## tetragonal P42/nmc ZrO$_2$ with Eu substituting 6.25% of the cation sites and charge-compensating vacancies on 1.56% of the O sites, σ = 0, single SQS configuration, Zr$_{30}$Eu$_2$O$_{63}$
r²SCAN+rVV10 results
mean Born dynamical charge of Eu: 4.09 e
mean Born dynamical charge of Zr: 5.43 e
mean Born dynamical charge of O: -2.71 e